Simulation summary

PBEsol predicts that ordered YSc₀.₅Ga₀.₅N₂ [R3m, no. 160] has a mass per unit volume of 5.895 g/cm3, a mean nearest-neighbour distance of 2.286 Å, an a of 3.289 Å, a length of lattice vector c of 31.45 Å and a mean distance d_avg of the 6 nearest atoms from the Ga site of 2.224 Å.
PBEsol gives ordered In₁.₅Al₀.₅O₃ [Cm, no. 8] an avg. 1NN shell distance (In site) of 2.121 Å.
CHGNet 0.3.0+D3(BJ) (machine-learned potential) gives β-Li₂BeSiO₄ (under uniaxial strain of +2.25% in the [010] direction) an energy relative to the unstrained structure of 1.626 meV atom⁻¹ and an axial stress under uniaxial loading (tensile positive) of 2.626 GPa.
r2SCAN gives YCo₄B [P6/mmm, no. 191] (without spin polarization) an electronic DOS in a window of about ±0.4 eV centered on the Fermi energy of 1.348 states/eV per atom.